Computed values

- NaSr4SiS4 (C2): r2SCANh enthalpy of formation -2.0 eV atom⁻¹
- Sc6Mg2B8F (P3m1, trigonal): r2SCAN meta-GGA enthalpy of formation -0.9 eV atom⁻¹